Computed values

Calculations on the reaction O-AlEt2* + H2O → O-AlEt(OH)* + C2H6 (co-reactant's ligand exchange; following O-H* + AlEt3 → O-AlEt2* + C2H6; the grafted Al is bonded to one O and one OH of the surface) on alpha-cristobalite SiO<sub>2</sub> (101) surface, single silanol coverage 4.9 /nm² (surface supercell of 1.63 nm²) with ωB97M-V//r2SCAN+rVV10 (remark: r2SCAN+rVV10 missed its lab check on barriers) yield an activation barrier from the adsorbed state of 0.94 eV, an E<sub>TS</sub> relative to separated reactants of -0.01 eV and a reverse activation barrier measured from the adsorbed final state of 1.32 eV.

Calculations on a complex of F in an interstitial position and a Sb substitutional in diamond cubic elemental silicon (Fd-3m) (charge 0, atom: F with 1 Si at 1.76 Å, part of the defect) with PBEsol ΔSCF on r2SCAN geometries (remark: such values missed their lab check, which had only other elements; one k-point can split like atoms by about 0.3 eV) yield a F 1s BE shift referenced to the F_i defect with charge +1 of -3.26 eV.

Calculations on Ti at the Σ13 (510)[001] symmetric tilt grain boundary in fcc Cu (one solute atom per 0.98 nm²) with RPBE (remark: only its sign in r2SCAN was checked against measurements) yield an effect of solute on work of separation, per solute atom, Rice-Wang (positive = cohesion-enhancing, negative = embrittling), ground-state solute site on either fracture surface of 0.41 eV.

Calculations on the product complex of the gas-phase ligand exchange Cu(iPr-amd) + SiH2Cl2 → CuCl + SiH2ClN(C(CH3)(NCH(CH3)2))(CH(CH3)2) (singlet; iPr-amd: N,N'-diisopropylacetamidinate) with ωB97M-V//ωB97X-D3(BJ) (remark: not checked against measurements) yield a relative enthalpy at 298 K (vs. separated reactants) of -207.5 kJ mol⁻¹.

With ωB97M-V/SMD//B3LYP-D4, we obtain for the first intermediate in the cleavage of the Si–O bond of the SiO<sub>2</sub> cluster model Si(OH)F<sub>2</sub>-OSiH<sub>3</sub> by HF<sub>2</sub>⁻ in water (2 further explicit waters, etchant at 1 mol/L, associative path; at this point: adduct) a Wiberg bond index (WBI) for the Si-O bond to the departing group of 0.68, an IAO atomic charge at the Si centre of 2.00 e and a leaving O atom charge (IAO) of -1.03 e.

Calculations on Zn replacing In in zinc-blende indium(III) phosphide (F-43m) (under the most favourable growth conditions for the dopant, Δμ_Zn = -0.17 eV and Δμ_In = -0.33 eV relative to the elemental phases) with r2SCAN+rVV10 with HSE06 band edges + a hydrogenic model with r2SCAN's band mass (remark: not checked against measurements) yield a charge-state 0 formation energy (E<sub>F</sub> at the VB maximum) of 0.96 eV.

Calculations on the gas-phase dissociative electron attachment e⁻ + Hnacnac → CH3NC(CH3)CHC(CH3)NH⁻ + CH3 (parent molecule: N,N'-dimethyl-2,4-pentanediimine (enamine)) with ωB97M-V//ωB97X-D3(BJ) (remark: not checked against measurements) yield a thermochemical threshold E<sub>th</sub>(0 K) of 1.29 eV.

With r²SCAN, we obtain for carbon displaced off-center from the aluminum lattice site in CaAl<sub>2</sub> (Fd-3m) a relaxation volume in a 192-site supercell of -3.7 Å3, a shortest defect–Al distance of 2.02 Å, an off-centre displacement of the C defect atom from its site of 1.20 Å and a QTAIM charge of the C defect atom of -2.90 e.